First-principles data

r²SCAN gives FeNi9Ge2 (P4/mmm) a reflectivity for light of wavelength 450 nm of 63 %, a reflectivity for light of wavelength 550 nm of 68 %, a reflectivity for light of wavelength 633 nm of 70 % and a reflectivity for light of wavelength 650 nm of 70 %.
r²SCAN predicts that La₆CoIrPt₂ (R3) has a reflectivity for light of wavelength 450 nm of 41 %, a reflectivity for light of wavelength 550 nm of 53 %, a reflectivity for light of wavelength 633 nm of 55 % and a reflectivity for light of wavelength 650 nm of 55 %.
r²SCAN gives Sc₈As₃SeS₄ (R3̄m) a reflectivity for light of wavelength 450 nm of 25 %, a reflectivity for light of wavelength 550 nm of 24 %, a reflectivity for light of wavelength 633 nm of 21 % and a reflectivity for light of wavelength 650 nm of 20 %.
r²SCAN predicts that ScPt₅B (P4/mmm) has a reflectivity for light of wavelength 450 nm of 54 %, a reflectivity for light of wavelength 550 nm of 54 %, a reflectivity for light of wavelength 633 nm of 51 % and a reflectivity for light of wavelength 650 nm of 50 %.
r²SCAN+U predicts that Sr4Ta3VO12 (Im-3m) has a reflectivity for light of wavelength 450 nm of 4 %, a reflectivity for light of wavelength 550 nm of 10 %, a reflectivity for light of wavelength 633 nm of 36 % and a reflectivity for light of wavelength 650 nm of 51 %.
r²SCAN+rVV10 predicts that TiW₂Se₂S₄ (P3m1) has a reflectivity for light of wavelength 450 nm of 37 %, a reflectivity for light of wavelength 550 nm of 33 %, a reflectivity for light of wavelength 633 nm of 31 % and a reflectivity for light of wavelength 650 nm of 31 %.
r²SCAN gives Hf₂Ge (P6̄2m) a reflectivity for light of wavelength 450 nm of 45 %, a reflectivity for light of wavelength 550 nm of 60 %, a reflectivity for light of wavelength 633 nm of 57 % and a reflectivity for light of wavelength 650 nm of 57 %.
r²SCAN gives CoGaAl2 (Cmcm) a reflectivity for light of wavelength 450 nm of 57 %, a reflectivity for light of wavelength 550 nm of 53 %, a reflectivity for light of wavelength 633 nm of 54 % and a reflectivity for light of wavelength 650 nm of 54 %.
r²SCAN predicts that Ti2VCu (P4/mmm) has a reflectivity for light of wavelength 450 nm of 45 %, a reflectivity for light of wavelength 550 nm of 52 %, a reflectivity for light of wavelength 633 nm of 50 % and a reflectivity for light of wavelength 650 nm of 50 %.
r²SCAN gives Sc₂PdPt₃Si₄ (P4̄m2) a reflectivity for light of wavelength 450 nm of 45 %, a reflectivity for light of wavelength 550 nm of 44 %, a reflectivity for light of wavelength 633 nm of 45 % and a reflectivity for light of wavelength 650 nm of 44 %.
r²SCAN predicts that U₂Al₃C₄ (P6₃/mmc) has a reflectivity for light of wavelength 450 nm of 36 %, a reflectivity for light of wavelength 550 nm of 40 %, a reflectivity for light of wavelength 633 nm of 36 % and a reflectivity for light of wavelength 650 nm of 36 %.
r²SCAN+rVV10 predicts that La₆As₃SeS₂ (C2/m) has a reflectivity for light of wavelength 450 nm of 28 %, a reflectivity for light of wavelength 550 nm of 26 %, a reflectivity for light of wavelength 633 nm of 17 % and a reflectivity for light of wavelength 650 nm of 15 %.
r²SCAN gives AgCu5S4 (Pmmn) a reflectivity for light of wavelength 450 nm of 25 %, a reflectivity for light of wavelength 550 nm of 15 %, a reflectivity for light of wavelength 633 nm of 13 % and a reflectivity for light of wavelength 650 nm of 15 %.
r²SCAN+rVV10 predicts that SrPtTe (P6₃/mmc) has a reflectivity for light of wavelength 450 nm of 36 %, a reflectivity for light of wavelength 550 nm of 42 %, a reflectivity for light of wavelength 633 nm of 45 % and a reflectivity for light of wavelength 650 nm of 44 %.
r²SCAN predicts that C15 ZrV2 (Fd-3m) has a reflectivity for light of wavelength 450 nm of 61 %, a reflectivity for light of wavelength 550 nm of 62 %, a reflectivity for light of wavelength 633 nm of 62 % and a reflectivity for light of wavelength 650 nm of 62 %.
r²SCAN predicts that LaMgPt4Al2 (R-3m) has a reflectivity for light of wavelength 450 nm of 53 %, a reflectivity for light of wavelength 550 nm of 68 %, a reflectivity for light of wavelength 633 nm of 69 % and a reflectivity for light of wavelength 650 nm of 70 %.